First-principles data

DFT-LDA run on MgIn2SiO6 (P-6m2), on the lattice of CdIn2SiO6 (remark: doubtful) finished: density of states within about 0.2 eV of the Fermi level = 0.028 states/eV per atom
GGA-PBE run on Mn2Fe3Co3 (#25) (remark: doubtful) finished: density of states within about 0.2 eV of the Fermi level = 1.189 states/eV per atom, spin polarisation near the Fermi level = 22.15 %, largest spin moment on one atom = 1.515 μB